Simulation summary

When an O atom (bonded to 1 In and 2 Ga; 3.20 Å from the defect) at an O vacancy (charge 0; the missing O was bonded to 3 In and 1 Ga; nearest metals Ga at 1.4 Å, In at 1.9 Å, In at 2.2 Å, In at 2.6 Å and Ga at 3.4 Å) in amorphous form of InGaZnO$_4$ is calculated with LAK on r2SCAN geometries (remark: such values missed their lab check; a learned potential made the glass), the C_Q(¹⁷O) is 2.65 MHz. We ran r2SCAN-D4//ωB97X-D3(BJ) on the gas-phase ion-pair formation e⁻ + SiMe2(tBu) → SiMe2⁻ + tBu⁺ + e⁻ (remark: not checked against measurements) and found that its 0 K thermochemical threshold energy is 8.42 eV. We ran r2SCAN+rVV10//rev-vdW-DF2 on the transfer of one CH$_3$CH(CH$_2$)CH$_3$ ligand from adsorbed Sc(CH$_3$CH(CH$_2$)CH$_3$)I2 onto the Al/Sc-terminated Al$_3$Sc(111) surface to leave adsorbed ScI$_2$ (remark: the same calculation in rev-vdW-DF2 missed its lab check; the saddle is mainly another motion than the bond's breaking) and found that its barrier height from the adsorbed reactant to the transition state is 0.72 eV. We ran transition-state theory on r2SCAN+rVV10 on the reaction O-H* + benzaldehyde → O-(benzaldehyde·H)* on a-HfO$_2$ with an OH site density of 6.7 sites/nm² (1.19 nm² slab cell, gas phase at 10 Pa) (remark: this method missed its lab check on sticking probabilities; one patch of a glass that a learned potential made; with estimated vibrations) and found that its log10(A / s⁻¹) for the reaction from the adsorbed state at 250 °C is 11.6 and its log10 of the forward rate constant from the adsorbed state (s⁻¹) at 250 °C is 1.5. When a C atom (in a molecule with no bond to the surface; bonded to 2 H and 2 C; one of 2 alike) of intact adsorbed BuPO3H2 on SiO$_2$ (amorphous, 4.1 surface OH per nm²) (coverage = 0.69/nm2) is calculated with HSE06 ΔSCF on r2SCAN+rVV10 geometries (remark: its lab check passed, but had no case like this; one small patch, and a learned potential made the glass; the surface is metastable, as it has a lower form), the C 1s XPS peak position on a binding-energy scale zeroed at the adsorbate-free surface's vacuum level and calibrated with one measured line is 290.01 eV. When electron ionization of gaseous Si(CF$_3$)Cl with neutral loss of SiCl to leave CF$_3$⁺ and 2 free electrons is calculated with r2SCAN-D4//ωB97X-D3(BJ) (remark: not checked against measurements), the 0 K thermochemical threshold energy is 11.80 eV. When the gas-phase dissociative ionization e⁻ + (CF3)2C=CH2 → CF3CCH2 + CF3⁺ + 2 e⁻ (parent molecule: hexafluoroisobutene) is calculated with CCSD(T)//ωB97X-D3(BJ), the 0 K thermochemical threshold energy is 13.61 eV. We ran RPBE on rescaled rev-vdW-DF2 geometries on one germanium atom incorporated on the molybdenum sublattice of Mo$_3$Si at 2.4 Å below the silicon-terminated (110) face (remark: the same calculation in rev-vdW-DF2 missed its lab check on pure metals) and found that its Ge_Mo defect formation energy with chemical potentials from solid Ge and solid Mo is 1.74 eV and its E$_{seg}$ (vs. equivalent site 4.1 Å deep, negative when this site is preferred) is 0.05 eV. When a single N-for-O substitution in an amorphous oxide with cation composition In:Ga:Zn = 1:4:1 (at an O site with original Ga–O bond lengths of 1.83, 1.92 and 2.15 Å) is calculated with DFT-r2SCAN (remark: a learned potential made the glass; not checked against measurements, and a related check on crystals missed; a single hole may be bound too weakly; one site in one model; includes a lasting rearrangement of the glass), the effective correlation energy U is -0.16 eV. We ran DFT-r2SCAN on a Zn atom (bonded to 4 O; 3.44 Å from the defect) at an O vacancy holding one H (charge -1; as H on metal; the missing O was bonded to 1 Ga and 2 Zn; nearest metals Zn at 1.6 Å, Ga at 1.6 Å, Zn at 2.2 Å, Zn at 2.6 Å and In at 3.3 Å) in non-crystalline In–Ga–Zn oxide with [In]:[Ga]:[Zn] = 2:1:1 (remark: not checked against measurements; a learned potential made the glass; the structure isn't a minimum in HSE06; it may ionize in a larger cell; metals trap two of the electrons, and in HSE06 such forms are almost never as stable as charge +1; without the cell's charged background, about 0.2 eV higher per unit of positive charge; with the core hole its sign may differ) and found that its Zn 1s BE shift (initial state only) vs. mean Zn BE of the defect-free film is -0.33 eV and its Zn 1s binding energy shift in the initial-state approximation, relative to the same atom without the defect is 0.03 eV. When Hf(NO3)4 adsorbed on (0001) surface of β-Si$_3$N$_4$ with 6.0 OH and 6.0 NH groups per square nanometre (slab cell with a surface area of 1.50 nm²) is calculated with optB88-vdW//r2SCAN+rVV10 (remark: not checked against measurements; includes a surface proton's move; the slab has a lower form), the molecular adsorption energy (negative if bound) is -1.87 eV. When CpH adsorbed on Si-terminated ZrSi2(021) (axes c < a < b) is calculated with rev-vdW-DF2 (remark: this method missed its lab check), the adsorption energy, with more negative values meaning stronger binding is -1.49 eV and the formation energy ΔE$_f$ with respect to gaseous CH$_4$ and H$_2$ is 4.51 eV. When surface decomposition of CH$_3$CCH* to CH$_2$CCH* + H* on the Al termination of RuAl(100) is calculated with RPBE//rev-vdW-DF2 (remark: the program warned about an electronic state), the barrier height from the adsorbed reactant to the transition state is 1.79 eV. We ran RPBE//rev-vdW-DF2 on the conversion of Ir(CH$_2$CHCH$_2$)$_2$* + H* into Ir(CH$_2$CHCH$_2$)* + CH$_3$CHCH$_2$* on the Si-terminated IrSi(011) slab (bulk cell with b < a < c) (remark: this method puts whole depositions too far uphill) and found that its ΔE of reaction with adsorbates at infinite separation is -0.69 eV. We ran a mean-field microkinetic model on optB88-vdW//rev-vdW-DF2 (worse than guessing on published processes) on thermal ALD of RhAl on Al/Rh-terminated RhAl(110) from [RhCl(PF3)2]2, then AlH3(N(CH3)3) (doses: 10 Pa for 2 s then 100 Pa for 10 s, with 5 s purges) (remark: this model missed its lab check; growth from the precursor alone may be false; growth, off the film's composition, with solid C favoured; the amount may depend on the film's assumed reach; the co-reactant alone keeps depositing its own metal; the cycles swing, perhaps falsely, and their mean is taken) and found that its net Al gain per ALD cycle at a substrate temperature of 100 °C is 15 atoms/nm² and its net Rh gain per ALD cycle at a substrate temperature of 100 °C is 1.6 atoms/nm². When the gas-phase dissociative electron attachment e⁻ + Sn(vinyl) → Sn⁻ + C2H3 is calculated with ωB97M-V//ωB97X-D3(BJ) (remark: not checked against measurements), the 0 K thermochemical threshold energy is 1.54 eV. We ran DFT-r2SCAN on tetragonal (P42/nmc) HfO2 with Gd on 12.5% of the cation sites, Ge on 6.25% of the cation sites and compensating vacancies on 3.12% of the O sites (stress-free, one quasi-random Hf26Gd4Ge2O62 cell) (remark: the same calculation in r2SCAN+rVV10 missed its lab check; the tetragonal cell is distorted, and is tetragonal only on average) and found that its total energy difference with respect to the polar Pca2_1 polymorph is -35.6 meV per formula unit. When the unimolecular decomposition of AlBrI$_2$(g) to AlI$_2$(g) and Br(g) is calculated with CCSD(T)//ωB97X-D3(BJ) (remark: not checked against measurements), the 0 K bond dissociation energy is 4.12 eV. We ran DFT (LDA) on layered hexagonal (held flat) AlN with In on 25% of the cation sites, with the dopants filling adjacent basal planes in turn (stress-free, Al36In12N48 cell) (remark: not checked against measurements) and found that its unit-cell edge length a is 3.417 Å and its lattice parameter c is 4.354 Å. When gaseous SnCl2(NHMe) (name: dichloro(methylamido)tin) is calculated with ωB97M-V//ωB97X-D3(BJ) (remark: not checked against measurements), the adiabatic ionization energy is 7.86 eV. We ran B2GP-PLYP-D3(BJ)//ωB97X-D3(BJ) on the gas-phase dissociative electron attachment e⁻ + BH2(OH2) → BH2⁻ + H2O (remark: not checked against measurements; a ground state's spin is unsure; the neutral has a lower form) and found that its 0 K thermochemical threshold energy is 0.36 eV. We ran DFT-HSE06 on a titanium interstitial defect (Ti$_{i}$) in Si$_2$ON$_2$ (disilicon dinitride oxide) (Cmc2$_1$) (remark: a lower state may be missing; less sure for a partly filled d or f shell; the carriers may be the host's own; a charge may not be stable; the host's gap may be too narrow; this method missed its lab check) and found that its (2-/3-) triple acceptor level above the valence band is 6.26 eV and its (2-/3-) triple acceptor level below the conduction band is 0.33 eV. We ran a collision-limit estimate on PBE0-D3(BJ) on the gas-phase reaction TiCl3(acac) → TiCl3 + acac (acac: acetylacetonato) (remark: not checked against measurements) and found that its log10(k∞,max/s⁻¹) at 200 °C is -19.1, its log10(k∞,max/s⁻¹) at 300 °C is -12.2 and its log10(k∞,max/s⁻¹) at 400 °C is -7.4. We ran optB88-vdW//rev-vdW-DF2 on the surface reaction CH$_2$CHCH* → CHCHCH* + H* on the Si-terminated MnP-type RhSi(011) surface (axes b < a < c) (remark: not checked against measurements) and found that its ΔE of reaction with adsorbates at infinite separation is 0.19 eV.